compound; space group; system; theory; remark; result
Mg₃CdZn₂O₆; C222; neutral vacant magnesium site (site 1 of 2), supercell size: 48 atoms; PBEsol; -; "total spin magnetic moment of the cell 2 μB; highest spin moment of any atom 0.306 μB"
GeScGaTe₄; I4̄; -; MS1; -; formation energy per atom -0.40 eV/atom
LaPt; -; (110) film, about 13 Å thick, with Gd for the outermost La; HISS; -; net magnetic moment μ 1.21 μB per atom
Hf2Zr2VSe10; C2/m; sheet, 2 layers; r²SCAN+D3(BJ); -; cleavage energy E_cl 0.39 J m⁻²
In₃AlGa₃P₂As₅; Cm; -; HSE06; -; "ρ 4.939 g/cm³; mean nearest-neighbor separation 2.455 angstrom; a-axis lattice constant 17.91 angstrom; b lattice parameter 4.101 angstrom; c-axis length 10.05 angstrom; β (conventional cell) 112.1 degrees"
CaCuIn; P31m; -; optB88-vdW; -; electronic DOS in a window of about ±0.4 eV centered on the Fermi energy 0.576 states/eV per atom
Pt2CuAl; P4/mmm; In substituting for Cu, 1 in 8; HSE06; -; electronic DOS in a window of about ±0.4 eV centered on the Fermi energy 0.177 states/eV per atom
In3Se2S2; R3m; neutral S vacancy (site 1 of 2), 28-atom cell; HSE06; -; electronic DOS in a window of about ±0.4 eV centered on the Fermi energy 0.183 states/eV per atom
Mn₂Ta₂O₇(010) surface; C2/m; slab thickness = 8.9 Å; MACE-MPA-0 (machine-learned potential); not the ground state; specific surface energy 0.69 J m⁻²
RbKMoCl₄Br₂; C2; -; LDA; doubtful: it includes the strain energy of another functional's geometry; alloy formation enthalpy from the C2/m parent compounds K₂MoCl₄Br₂ and Rb₂MoCl₄Br₂ 1.995 meV per atom
Zr₅Ru₆Al; C2/m; tantalum substituting for zirconium (site 3 of 3), substituted fraction x = 1/10; vdW-DF3-opt2; -; electronic DOS in a window of about ±0.4 eV centered on the Fermi energy 0.281 states/eV per atom
Ir4Pt5; I4/mmm; (100) surface, 8.2 Å film; HSE06; -; theoretical band gap E_g 0.00 eV